Calculated properties

One impact of a neutral 50 eV Ar atom on rearranged form of bare β-Si3N4(0001) (incident at 55° from the normal, on a line that passes 0.82 Å from N 0.5 Å below the top and 1.53 Å from Si 1.9 Å below the top, slab at 0 K, depths below the host's highest atom, negative above it) was studied in r2SCAN molecular dynamics (remark: one trajectory, not a mean), where its instantaneous separation r between the projectile and its nearest neighbour at 0.8 fs equals 3.85 Å, its instantaneous separation r between the projectile and its nearest neighbour at 5 fs equals 3.59 Å, its instantaneous separation r between the projectile and its nearest neighbour at 9.2 fs equals 3.31 Å, its instantaneous separation r between the projectile and its nearest neighbour at 13.4 fs equals 3.14 Å, its instantaneous separation r between the projectile and its nearest neighbour at 17.6 fs equals 3.09 Å and its instantaneous separation r between the projectile and its nearest neighbour at 21.7 fs equals 2.73 Å.
One impact of a neutral 50 eV Ar atom on clean m-HfO₂(-111) (incident at 75° from the normal, on a line that passes 0.52 Å from O at the top and 1.84 Å from Hf 0.9 Å below the top, slab at 0 K, depths below the host's highest atom, negative above it) was studied in r2SCAN molecular dynamics (remark: one trajectory, not a mean), where its instantaneous separation r between the projectile and its nearest neighbour at 25.9 fs equals 3.18 Å, its instantaneous separation r between the projectile and its nearest neighbour at 30.1 fs equals 2.91 Å, its instantaneous separation r between the projectile and its nearest neighbour at 46.9 fs equals 2.29 Å, its instantaneous separation r between the projectile and its nearest neighbour at 57.9 fs equals 1.46 Å, its instantaneous separation r between the projectile and its nearest neighbour at 61.3 fs equals 1.63 Å and its instantaneous separation r between the projectile and its nearest neighbour at 86.9 fs equals 2.61 Å.
Within r2SCAN molecular dynamics, one impact of a neutral 5 eV Cl atom on Si(100)-2×1 fully covered by F-Si-Si-F dimers (polar angle 0°, aim 0.1 Å from highest Si, trajectory clearing F at 1.5 Å above the top by 0.59 Å and Si at the top by 0.10 Å, T_slab = 0 K, depth origin at the host's highest atom, positive downward) (remark: one trajectory, not a mean) is found to have an instantaneous separation r between the projectile and its nearest neighbour at 90.1 fs of 2.11 Å, an instantaneous separation r between the projectile and its nearest neighbour at 118 fs of 2.09 Å, an instantaneous separation r between the projectile and its nearest neighbour at 197.8 fs of 2.07 Å, an instantaneous separation r between the projectile and its nearest neighbour at 239.4 fs of 2.14 Å, an instantaneous separation r between the projectile and its nearest neighbour at 279.4 fs of 2.04 Å and an instantaneous separation r between the projectile and its nearest neighbour at 360.5 fs of 2.09 Å.
Within r2SCAN molecular dynamics, one impact of a neutral 50 eV Ar atom on Mo(110) covered by a half-monolayer O adlayer in threefold hollows, (2×1) periodicity (incident along the normal, on a line that passes 0.97 Å from Mo 0.1 Å below the top and 1.70 Å from Mo at the top, slab at 0 K, depths below the host's highest atom, negative above it) (remark: one trajectory, not a mean) is found to have an instantaneous separation r between the projectile and its nearest neighbour at 0.8 fs of 3.75 Å, an instantaneous separation r between the projectile and its nearest neighbour at 5 fs of 3.28 Å, an instantaneous separation r between the projectile and its nearest neighbour at 9.2 fs of 2.88 Å, an instantaneous separation r between the projectile and its nearest neighbour at 13.4 fs of 2.33 Å, an instantaneous separation r between the projectile and its nearest neighbour at 17.8 fs of 1.78 Å and an instantaneous separation r between the projectile and its nearest neighbour at 21.8 fs of 1.49 Å.